DFT results

Task: estimate the HSE06 ΔSCF on r2SCAN geometries result for an In atom (with a share of the trapped electrons; neighbours O at 2.18, 2.20, 2.27 and 2.33 Å; nearest metal Ga at 2.60 Å; 2.45 Å from the defect) at interstitial H (charge -1; as a hydroxyl; nearest metals In at 2.4 Å, Ga at 2.6 Å, In at 2.8 Å, Ga at 3.1 Å and Ga at 3.3 Å) in amorphous In-Ga oxide (In:Ga = 1:1) (remark: not checked against measurements; a learned potential made the glass; metals trap two of the electrons, and in HSE06 such forms are almost never as stable as charge +1; without the cell's charged background, about 0.2 eV higher per unit of positive charge).
Answer: In 3d binding energy relative to the average for indium in the defect-free film -0.23 eV